Calculated properties

* MgCuPtAl (F-43m): PET-OMat-S (machine-learned potential) bulk modulus 124 GPa
* CaNiPd (Imma): PET-OMat-S (machine-learned potential) bulk modulus 91 GPa
* Ge5S3Se2 (R-3m): r2SCAN bulk modulus 66 GPa
* Mg3ZnIn2 (P4/mmm): PBEsol bulk modulus 48 GPa
* KVBr6 (F-43m): LDA bulk modulus 20 GPa
* NaBaSF (P4/nmm): PBEsol bulk modulus 43 GPa
* Mg2CuAu4 (I4/mmm): PBEsol bulk modulus 113 GPa
* Li2Zn2AsP (Cm): PBEsol bulk modulus 67 GPa
* AgSnP (R3m): SOGGA bulk modulus 52 GPa
* K2CdF6 (Fm-3m): PBEsol bulk modulus 19 GPa
* BaCdOPo (P63mc): PBEsol bulk modulus 40 GPa
* InAl4Sb5 (I-4m2): PBEsol bulk modulus 51 GPa
* BaSr3Mg2Sb4 (Cm): MACE-MPA-0 (machine-learned potential) bulk modulus 30 GPa
* HfIrRhNi (Pmmm): SevenNet-l3i5 (machine-learned potential) bulk modulus 207 GPa
* Ca2Ga3 (Immm): MACE-MPA-0 (machine-learned potential) bulk modulus 38 GPa
* AgSn2Br5 (C2/c): PBEsol bulk modulus 26 GPa
* CGe2Si2 (R3m): PET-OMAD-S (machine-learned potential) bulk modulus 99 GPa
* LaTi2PdIr (I4mm): MACE-MPA-0 (machine-learned potential) bulk modulus 104 GPa
* Mg4AuGa (I422): PET-OMat-S (machine-learned potential) bulk modulus 55 GPa
* In3Sn2GeSb3 (R3): SevenNet-l3i5 (machine-learned potential) bulk modulus 30 GPa
* Zr2AsP (R3m): MACE-MPA-0 (machine-learned potential) bulk modulus 126 GPa
* CaBaTi2O6 (Amm2): r2SCAN (remark: doubtful: two programs disagree under PBEsol) bulk modulus 98 GPa
* HfTiN2 (P-3m1): SevenNet-0 (machine-learned potential) bulk modulus 279 GPa
* Ta3In (P4/mmm): PET-MAD-S 1.6 (machine-learned potential) bulk modulus 143 GPa
* AlNbO4 (Pnc2): PET-OMAD-S (machine-learned potential) bulk modulus 197 GPa
* PdAuIn2 (Fm-3m): PBEsol bulk modulus 116 GPa
* CsInS2 (R-3m): PET-OMAD-S (machine-learned potential) bulk modulus 46 GPa
* Sc3MgIn2 (P4/mmm): HSE06 bulk modulus 66 GPa
* AgScS2 (P3m1): PET-OMAD-S (machine-learned potential) bulk modulus 76 GPa
* Mg2CdPd3Zn2 (Immm): PET-MAD-S 1.6 (machine-learned potential) bulk modulus 96 GPa
* AgPdSn (Imm2): PBEsol bulk modulus 122 GPa
* Cs2KCoH6 (Fm-3m): HSE06 bulk modulus 23 GPa